Computed values

AgBiO2 (space group P21/m) | r2SCAN + spin-orbit coupling | E$_{g}$ (r2SCAN+SOC): 1.75 eV
La3YRu8P8 (space group P4/mmm), 99Ru Mössbauer spectrum | r²SCAN | ⟨δ⟩ relative to Ru metal: -0.41 mm/s
CaSc5Ag6 (space group Immm) | r²SCAN | σ$_{abs}$/V for a small spherical nanoparticle in water at λ = 400–700 nm: 31 μm²/μm³ | σ$_{abs}$/V for a small spherical nanoparticle in water at λ = 700–1350 nm: 9.9 μm²/μm³
SrLa$_{2}$Ir (space group #166) | r²SCAN | Sr 4d partial density of states at the Fermi level per eV per Sr atom: 0.94 | La 5d partial density of states at the Fermi level per eV per La atom: 0.65 | La 4f partial density of states at the Fermi level per eV per La atom: 0.054 | Ir 5d partial density of states at the Fermi level per eV per Ir atom: 0.11
Ni$_{3}$Pt$_{2}$Au (space group #123) | r²SCAN | ⟨ε$_{2}$^inter⟩ (800–2500 nm): 48
Sc$_{2}$Ti$_{4}$Ga$_{3}$C$_{3}$ (space group #15) | r²SCAN | mean atomic volume: 14.4 Å^3/atom
Fr$_{2}$LiF$_{3}$ (space group #12) | r²SCAN | m$_{h}$* (∥ b): 1.4 mₑ | effective hole mass along a direction tilted 3° from the normal to the a–b plane: 9.0 mₑ
C$_{14}$H$_{12}$S$_{6}$ (space group #15) | r2SCAN+rVV10 | pressure coefficient of the band gap dE_g/dP: -107 meV/GPa | theoretical volumetric deformation potential of the energy gap: 1.24 eV | theoretical derivative of the smallest direct gap with respect to ln V: 1.24 eV | B: 11.6 GPa
C$_{11}$H$_{14}$BrNO$_{2}$ (space group #2) | r2SCAN+rVV10 | mean atomic volume: 9.3 Å^3/atom
Cd$_{3}$Ge$_{5}$Cl$_{16}$ (space group #8) | r2SCAN+rVV10 | average Bader volume per Cd atom: 16.0 Å3 | average Bader volume per Ge atom: 17.7 Å3 | average Bader volume per Cl atom: 31.5 Å3
Rb$_{3}$Y$_{3}$PuSe$_{8}$ (space group #166) | r2SCAN+rVV10 | average Bader charge of Rb: 0.80 e | average Bader charge of Y: 1.97 e | average Bader charge of Pu: 1.84 e | average Bader charge of Se: -1.27 e
LaCu$_{2}$GaAl (space group #129) | r²SCAN | Cu–Al nearest-neighbor distance: 2.48 Å | Cu–Ga nearest-neighbor distance: 2.51 Å | La–Cu nearest-neighbor distance: 3.28 Å
Sr$_{5}$InGe$_{2}$ (space group #140) | r²SCAN | magnetization M: 0.00 μB per atom
Li$_{2}$TlI$_{2}$Br (space group #115) | r2SCAN+rVV10 | average electron effective mass: 0.51 mₑ
CaYGa$_{3}$ (space group #63) | r²SCAN (remark: metallic, and in good metals electrons carry most of the heat) | bulk modulus divided by modulus of rigidity: 1.32 | v$_{l}$: 4.91 km s⁻¹ | shear sound velocity: 3.02 km s⁻¹ | average speed of sound: 3.33 km s⁻¹ | T$_{D}$: 350 K | κ$_{L}$,min: 0.76 W/m·K
La$_{2}$Pd$_{15}$Ag$_{2}$ (space group #166) | r²SCAN | DOS(E$_{F}$): 0.99 per eV per atom
C$_{12}$H$_{12}$O$_{2}$S (space group #1) | r2SCAN+rVV10 | energy separation between the two highest valence bands: 0.02 eV
Y$_{5}$Pd$_{6}$ (space group #65) | r²SCAN | reflectivity (450 nm): 49 % | reflectivity (550 nm): 46 % | reflectivity (633 nm): 52 % | reflectivity (650 nm): 52 %
Mg2Pt3CuSi4 (space group P-4m2) | r²SCAN | zz component of the Mg electric-field-gradient tensor in its principal axis system: 0.45 ×10²¹ V/m² | EFG asymmetry parameter η at the Mg site: 0.05 | modulus of the magnesium nuclear quadrupole coupling e²Qq/h: 2.17 MHz | highest nuclear quadrupole resonance frequency of magnesium: 0.651 MHz | zz component of the Cu electric-field-gradient tensor in its principal axis system: 1.85 ×10²¹ V/m² | EFG asymmetry parameter η at the Cu site: 0.00
SrPd$_{5}$As$_{2}$ (space group #71) | r²SCAN | unscreened Drude plasma energy: 3.26 eV | lowest of the three principal unscreened plasma energies: 2.93 eV | lowest plasmon energy: 14.44 eV | −Re(ε)/Im(ε) at a wavelength of 633 nm: 0.03 | percentage of solar radiation absorbed by an opaque slab: 45 % | visible light transmittance of a 10 nm film: 34 %
TiGeO$_{4}$ (space group #119) | r²SCAN | zz component of the Ti electric-field-gradient tensor in its principal axis system: 0.43 ×10²¹ V/m² | EFG asymmetry parameter η at the Ti site: 0.00 | modulus of the titanium nuclear quadrupole coupling e²Qq/h: 2.58 MHz | highest nuclear quadrupole resonance frequency of titanium: 0.552 MHz | zz component of the Ge electric-field-gradient tensor in its principal axis system: -0.80 ×10²¹ V/m² | EFG asymmetry parameter η at the Ge site: 0.00
HfAsSe (space group #71) | r²SCAN | imaginary part of the dielectric constant due to interband transitions at 0.5 eV: 29 | imaginary part of the dielectric constant due to interband transitions at 0.75 eV: 12 | imaginary part of the dielectric constant due to interband transitions at 1 eV: 9.5 | imaginary part of the dielectric constant due to interband transitions at 1.25 eV: 9.6 | imaginary part of the dielectric constant due to interband transitions at 1.5 eV: 13 | imaginary part of the dielectric constant due to interband transitions at 2 eV: 13
La4MnOS6 (space group P63mc) | r²SCAN | pressure coefficient of the band gap dE_g/dP: -40.1 meV/GPa | theoretical volumetric deformation potential of the energy gap: 2.94 eV | theoretical derivative of the smallest direct gap with respect to ln V: 2.87 eV | logarithmic volume derivative of the magnetic moment: 0.15 | B: 73.4 GPa
calcium metaniobate (space group #55) | r2SCAN + spin-orbit coupling | spin splitting of the valence band: 0.00 meV | valence-band spin-splitting strength α$_{v}$: 0.00 eV Å | CB spin splitting: 0.00 meV | SOC-induced spin-splitting parameter α (conduction band): 0.00 eV Å